formula; space group; method; remark; result
Au5In2Ga2; C2/m, No. 12; r2SCAN; elastically unstable; "C11 86.5 GPa; C12 74.2 GPa; C13 79.7 GPa; C22 82.0 GPa; C23 80.2 GPa; C33 119 GPa"
Pt2GaGe; P21/m, No. 11; r2SCAN; -; "C44 70.3 GPa; C55 87.0 GPa; C66 80.2 GPa; C15 5.4 GPa; C25 1.8 GPa; C35 -2.5 GPa"
HfZr2; P-62m, No. 189; r2SCAN; -; "C11 166 GPa; C12 67.5 GPa; C13 64.1 GPa; C33 181 GPa; C44 42.4 GPa"
YMnW2O8; P-1, No. 2; r2SCAN+U; -; "C24 10.8 GPa; C25 -16.5 GPa; C26 -5.7 GPa; C34 10.0 GPa; C35 -0.2 GPa; C36 -1.5 GPa"
ZrRuIrGa; F-43m, No. 216; r2SCAN; -; "C11 359 GPa; C12 154 GPa; C44 109 GPa"
AuGe2Te2; C2/c, No. 15; r2SCAN+rVV10; -; "C11 85.6 GPa; C12 50.4 GPa; C13 33.1 GPa; C22 88.1 GPa; C23 34.0 GPa; C33 75.3 GPa"
BaZnPF; P4/nmm, No. 129; r2SCAN; -; "C11 118 GPa; C12 29.0 GPa; C13 40.5 GPa; C33 88.0 GPa; C44 37.3 GPa; C66 28.4 GPa"
FeAl2; Fddd, No. 70; r2SCAN; -; "C11 276 GPa; C12 20.6 GPa; C13 68.7 GPa; C22 278 GPa; C23 19.1 GPa; C33 307 GPa"
La4PtSn3; Pmm2, No. 25; r2SCAN; -; "C44 18.5 GPa; C55 17.6 GPa; C66 50.8 GPa"
BaCu2F8; I-4, No. 82; r2SCAN; -; C16 -0.8 GPa
Mg2Nb2O7; P-1, No. 2; r2SCAN; -; "C44 45.5 GPa; C55 39.3 GPa; C66 29.2 GPa; C14 3.5 GPa; C15 7.1 GPa; C16 -0.4 GPa"
HoMnGe; Pnma; r2SCAN; -; "C11 169 GPa; C12 54.2 GPa; C13 44.7 GPa; C22 160 GPa; C23 61.9 GPa; C33 119 GPa"
Y2Ni3IrAs4; P-4m2, No. 115; r2SCAN; -; "C11 190 GPa; C12 106 GPa; C13 118 GPa; C33 215 GPa; C44 48.8 GPa; C66 18.3 GPa"
Sr2CaPd4Ge3; P-4m2; r2SCAN; -; "C11 112 GPa; C12 51.7 GPa; C13 64.9 GPa; C33 108 GPa; C44 25.9 GPa; C66 28.9 GPa"
C4H20Cl4CoN2O4; P-1, No. 2; r2SCAN+U+rVV10; -; "C11 43.3 GPa; C12 8.5 GPa; C13 12.9 GPa; C22 34.4 GPa; C23 10.5 GPa; C33 42.7 GPa"
CuNiCoSe4; Imma, No. 74; r2SCAN; -; "C11 149 GPa; C12 70.4 GPa; C13 70.8 GPa; C22 145 GPa; C23 74.7 GPa; C33 143 GPa"
Cs(NH3)NH2; Pnma; r2SCAN; -; "C44 6.6 GPa; C55 7.3 GPa; C66 3.9 GPa"
TaPd2Pt; I4/mmm, No. 139; r2SCAN; -; "C11 336 GPa; C12 234 GPa; C13 186 GPa; C33 348 GPa; C44 121 GPa; C66 141 GPa"
PS2F; Pnna; r2SCAN+rVV10; -; "C44 4.5 GPa; C55 2.6 GPa; C66 3.1 GPa"
ZrMnIr; Imma, No. 74; r2SCAN; -; "C11 265 GPa; C12 99.1 GPa; C13 153 GPa; C22 366 GPa; C23 97.5 GPa; C33 299 GPa"
GdPdCd; P-62m, No. 189; r2SCAN; -; "C11 121 GPa; C12 72.2 GPa; C13 75.5 GPa; C33 99.8 GPa; C44 38.2 GPa"
sodium octafluorotantalate; C2/c, No. 15; r2SCAN; -; C46 3.6 GPa
MnP3; Pnma, No. 62; r2SCAN; -; "C11 333 GPa; C12 34.8 GPa; C13 57.2 GPa; C22 117 GPa; C23 91.5 GPa; C33 283 GPa"
La8ZnIn2; C2/m, No. 12; r2SCAN; -; C46 -1.7 GPa